Calculated properties

Q: What does DFT (r2SCAN) give for Mg$_{3}$AuAg$_{2}$ (P4/mmm, no. 123)?
A: The N(E) within ~0.2 eV of E$_{F}$ is 0.279 states/eV per atom.

Q: What does HISS give for La$_{2}$FeZnO$_{6}$ (R-3, no. 148)?
A: The maximum local spin moment is 2.080 Bohr magnetons.

Q: What does DFT (PBEsol) give for a substitutional sodium impurity at the calcium site (NaCa) (20-fold site) in CaNi$_{2}$Ga (C2/m, no. 12) (1/9 substitution)?
A: The N(E) within ~0.4 eV of E$_{F}$ is 0.519 states/eV per atom.

Q: What does hybrid DFT (HSE06) give for a neutral N vacancy (site 1 of 3) in monoclinic PbN3Cl (P21/m, No. 11) (40 atoms per supercell, pure elements as reference)?
A: The E$_{f}$ is -0.1 eV.